Formula, Space group, Case, Method, Remark, Result, experimental value
Cu6HfFeSb4, I4mm, -, DFT-PBE, -, E_f 0.0 eV per atom, -
MnB2, P6/mmm, "neutral B vacancy, 24-atom cell, B-rich", DFT (LDA), doubtful: it includes the strain energy of another functional's geometry, defect formation enthalpy ΔHf 0.7 eV, -
AuCrO2, R-3m, "neutral Cr on the Au site (Cr_Au), supercell size: 28 atoms", DFT-PBE, -, mean radial shift ⟨Δr⟩ of the defect's first neighbours (negative if inward) -0.072 angstrom; largest atomic shift in the host crystal 0.072 angstrom, -
GaSb, I-4m2, -, DFT (LDA), doubtful: it includes the strain energy of another functional's geometry, E_f 0.0 eV per atom, GaSb (F-43m): formation enthalpy -41.8 kJ/mol (298 K)
O2SZn3, Cmc21, "(110) facet, 15.3-Å-thick slab", AM05, -, ionization energy 6.3 eV, -
NNbTa, P3m1, "neutral N-site vacancy (V_N), supercell size: 27 atoms", DFT-PBEsol, -, mean radial shift ⟨Δr⟩ of the defect's first neighbours (negative if inward) 0.014 angstrom; largest atomic shift in the host crystal 0.040 angstrom, -
ordered ZnS0.6Te0.4, C2, "(100) facet, 17.8-Å-thick slab", HSE06@PBE, -, computed band gap Eg 2.0 eV, -
face-centered cubic Pd, -, "substitutional Zn dopant (Zn_Pd), substituted fraction x = 1/27", DFT-PBEsol, -, substitution energy E_sub -1.5 eV, -
AlBN2, P3m1, "(11-20) facet, 5.7-Å-thick slab", HSE06@PBE, -, ionization energy 6.0 eV, -
Al10MoNb, R-3, "neutral Mo on the Nb site (Mo_Nb), 48-atom supercell, elemental reference states", rev-vdW-DF2, doubtful: it includes the strain energy of another functional's geometry, defect formation enthalpy ΔHf -0.1 eV, -
AsGa, P3m1, "neutral Ga-site vacancy (V_Ga), supercell size: 36 atoms", DFT-PBEsol, -, mean radial shift ⟨Δr⟩ of the defect's first neighbours (negative if inward) -0.234 angstrom; largest atomic shift in the host crystal 0.340 angstrom, -
zinc-blende AlP, F-43m, "neutral Li interstitial, 54-atom cell, P-rich", DFT (r2SCAN), -, defect formation enthalpy ΔHf 0.3 eV, -
CdZn3S2Se2, P3m1, -, DFT-PBE, -, a-axis length 4.017 angstrom; c-axis length 13.33 angstrom, -
FeCo2Ni, Cmmm, "Al substituting for Ni, 25% Al", DFT-PBE, -, a-axis length 5.066 angstrom; lattice parameter b 7.045 angstrom; c-axis length 2.513 angstrom; mean distance between the dopant and its 12 nearest neighbours 2.536 angstrom; per-atom volume change ΔV/V0 1.135 %, -
AlCNb2 MAX phase, -, "neutral Al-site vacancy (V_Al), supercell size: 32 atoms", DFT-PBE, -, mean radial shift ⟨Δr⟩ of the defect's first neighbours (negative if inward) -0.012 angstrom; largest atomic shift in the host crystal 0.074 angstrom, -
PdSe2, Pa-3, "(100) facet, 6.2-Å-thick slab", DFT-PBE, -, density of states N(E) averaged over approximately EF ± 0.2 eV 0.245 states/eV per atom, -
Lu3O6Y, R3, -, DFT-PBEsol, -, density 8.175 g/cm3; mean nearest-neighbour (NN) spacing 2.189 angstrom; a-axis length 5.708 angstrom; c-axis length 15.33 angstrom; Lu–neighbour distance averaged over the 6 closest atoms 2.234 angstrom, -
Bi2O3, R-3c, "(0001) surface, 6.9 Å film", DFT (r2SCAN), -, E_vac − E_CBM 1.7 eV, -
CSi2, P3m1, -, non-SCC DFTB (tight binding), doubtful: it relaxed to a cell whose proportions differ from the given one's by over 8%, V/N 15 A^3/atom, -
B2FeNi, Amm2, "(010) facet, 8.7-Å-thick slab", DFT-PBE, -, work function φ 4.6 eV, -
PtPdSe4, P21/c, "(010) surface, 8.9 Å film", DFT-PBEsol, -, ionization energy 4.8 eV, -
PtInSn, Pmmn, "(010) surface, 9.1 Å film", DFT-PBEsol, -, surface energy σ 0.9 J m⁻², -
Na2O4S-III, -, -, LDA+U, -, average electron effective mass 0.51 m₀, -
CsCl-type MnZn, -, "Zn-site Au (Au_Zn), substituted fraction x = 1/16", DFT-PBE, -, a-axis length 3.033 angstrom; mean distance between the dopant and its 8 nearest neighbours 2.684 angstrom; per-atom volume change ΔV/V0 1.228 %, -